First-principles data

1. HfO₂:Sn (Pca2₁, Sn on 3.12% of cation sites), stress-free, Hf₃₁SnO₆₄ SQS supercell, one configuration: DFT-r2SCAN (remark: not checked against measurements) Hill-averaged bulk modulus 214 GPa, VRH shear modulus 116 GPa
2. tetragonal (P42/nmc) HfO2 with Yb on 6.25% of the cation sites and compensating vacancies on 1.56% of the O sites, stress-free, one quasi-random Hf30Yb2O63 cell: r2SCAN+rVV10 (remark: not checked against measurements) Hill-averaged bulk modulus 205 GPa, VRH shear modulus 67 GPa
3. HfO₂:Te (Pca2₁, Te on 3.12% of cation sites), stress-free, Hf₃₁TeO₆₄ SQS supercell, one configuration: r2SCAN+rVV10 (remark: not checked against measurements) Hill-averaged bulk modulus 225 GPa, VRH shear modulus 119 GPa
4. Be-doped m-Hf₀.₅Zr₀.₅O₂ (P21/c), 6.25 cat% Be, with 3.12% compensating O vacancies, stress-free, Hf₁₅Zr₁₅Be₂O₆₂ SQS supercell, one configuration: r2SCAN+rVV10 (remark: not checked against measurements) Hill-averaged bulk modulus 193 GPa, VRH shear modulus 88 GPa